| crystal | system | functional | remark | result |
|---|---|---|---|---|
| cristobalite (α) SiO₂(101) holding 4.9 OCH₃ per nm² | one impact of a neutral 25 eV Ar atom, incident along the normal, on a line that passes 2.00 Å from H 1.9 Å above the top and 1.51 Å from H 0.6 Å above the top, slab at 0 K | r2SCAN meta-GGA | not checked against measurements; one trajectory, not a mean | lasting energy change of the relaxed slab holding the Ar and whatever left it, at rest, relative to the untouched slab and the free projectile 2.21 eV |
| Si(100)-(2×1), with one Cl on each dimer atom | one impact of a neutral 75 eV Ar atom, incident along the normal, aimed at a point 0.1 Å from the highest atom, which is Cl, on a line that passes 0.10 Å from Cl 1.9 Å above the top and 0.67 Å from Si at the top, slab at 0 K | r2SCAN meta-GGA | not checked against measurements; the slab is thin for this impact; not converged with the k-mesh; a longer run might end differently; one trajectory, not a mean | E_final − E_initial (relaxed slab + outgoing species at rest vs. untouched slab + free projectile) 17.73 eV |
| unsupported monolayer graphene | one impact of a neutral 50 eV Ar atom, incident along the normal, on a line that passes 1.10 Å from C at the top and 1.11 Å from C at the top, slab at 0 K | r2SCAN+rVV10 on r2SCAN geometries | not checked against measurements; a longer run might end differently; one trajectory, not a mean | E_final − E_initial (relaxed slab + outgoing species at rest vs. untouched slab + free projectile) 8.47 eV |
| p(2×2) buckled-dimer model of the bare Si₀.₅Ge₀.₅(100) surface | one impact of a neutral 50 eV Ar atom, incident along the normal, on a line that passes 0.80 Å from Ge at the top and 1.81 Å from Ge 1.5 Å below the top, slab at 0 K | PBEsol on r2SCAN geometries | not checked against measurements; not converged with the k-mesh; one trajectory, not a mean | E_final − E_initial (relaxed slab + outgoing species at rest vs. untouched slab + free projectile) 11.46 eV |
| bare amorphous Al₂O₃ | one impact of a neutral 50 eV Ar atom, incident along the normal, aimed at a point 0.1 Å from the highest Al atom, on a line that passes 0.10 Å from Al 0.5 Å below the top and 1.69 Å from O at the top, slab at 0 K | RPBE on r2SCAN geometries | not checked against measurements; one trajectory, not a mean; a learned potential made the glass; too near zero to tell its sign | E_final − E_initial (relaxed slab + outgoing species at rest vs. untouched slab + free projectile) 0.22 eV |
| initially bare TiN(100), after adding 8.4 O per nm² | one impact of a neutral 25 eV Ar atom, incident along the normal, on a line that passes 1.91 Å from O 0.2 Å above the top and 0.89 Å from N 2.0 Å below the top, slab at 0 K | PBEsol on r2SCAN geometries | not checked against measurements; one trajectory, not a mean | E_final − E_initial (relaxed slab + outgoing species at rest vs. untouched slab + free projectile) 2.58 eV |
| GaN(0001) with θ(Cl) = 3/4 ML, 1 ML being one per top Ga | one impact of a neutral 25 eV Ar atom, incident along the normal, on a line that passes 1.42 Å from Cl 1.8 Å above the top and 0.16 Å from Ga 0.1 Å below the top, slab at 0 K | r2SCAN+rVV10 on r2SCAN geometries | not checked against measurements; one trajectory, not a mean; too near zero to tell its sign | E_final − E_initial (relaxed slab + outgoing species at rest vs. untouched slab + free projectile) 0.10 eV |
| tungsten (110) after deposition of 14.2 F per nm² onto the bare surface | one impact of a neutral 25 eV Ar atom, incident along the normal, aimed at a point 0.1 Å from the middle of the widest gap between the top atoms, on a line that passes 1.92 Å from F 1.6 Å above the top and 1.74 Å from F 1.2 Å above the top, slab at 0 K | RPBE on r2SCAN geometries | not checked against measurements; one trajectory, not a mean | E_final − E_initial (relaxed slab + outgoing species at rest vs. untouched slab + free projectile) 0.51 eV |
| bare amorphous InGaZnO₄ | one impact of a neutral 35 eV Ar atom, incident along the normal, on a line that passes 0.86 Å from O 2.0 Å below the top and 1.02 Å from Zn 2.0 Å below the top, slab at 0 K | PBEsol on r2SCAN geometries | not checked against measurements; one trajectory, not a mean; a learned potential made the glass | E_final − E_initial (relaxed slab + outgoing species at rest vs. untouched slab + free projectile) 2.63 eV |
| bare Mo(110) | one impact of a neutral 50 eV Ar atom, incident along the normal, aimed at a point 0.1 Å from the middle of the widest gap between the top atoms, on a line that passes 1.56 Å from Mo at the top and 1.72 Å from Mo at the top, slab at 0 K | r2SCAN meta-GGA | not checked against measurements; a longer run might end differently; one trajectory, not a mean | E_final − E_initial (relaxed slab + outgoing species at rest vs. untouched slab + free projectile) 2.97 eV |
| bare (0001) surface of β-Si₃N₄ in a reconstructed form | one impact of a neutral 50 eV Ar atom, incident along the normal, on a line that passes 0.67 Å from N 0.5 Å below the top and 1.64 Å from Si 0.9 Å below the top, slab at 0 K | r2SCAN+rVV10 on r2SCAN geometries | not checked against measurements; one trajectory, not a mean | E_final − E_initial (relaxed slab + outgoing species at rest vs. untouched slab + free projectile) 4.61 eV |
| bare Ru(0001) surface | one impact of a neutral 50 eV Ar atom, incident along the normal, aimed at a point 0.1 Å from the highest Ru atom, on a line that passes 0.10 Å from Ru at the top and 1.48 Å from Ru 2.0 Å below the top, slab at 0 K | r2SCAN+rVV10 on r2SCAN geometries | not checked against measurements; one trajectory, not a mean | E_final − E_initial (relaxed slab + outgoing species at rest vs. untouched slab + free projectile) 8.36 eV |